| formula | case | theory | remark | CBM weight on Ge [%] | conduction-band-edge spin splitting ΔEc (minority − majority) [eV] |
|---|---|---|---|---|---|
| AlP (F-43m) with a substitutional germanium concentration of 1.5×10²¹ cm⁻³ (6.25% of the aluminum sublattice) | periodic array of neutral dopants, at the undoped r2SCAN lattice, no spin-orbit coupling | TASK on r²SCAN geometries | not checked against measurements; its carriers are neither clearly free nor bound | 6.7 | 0.080 |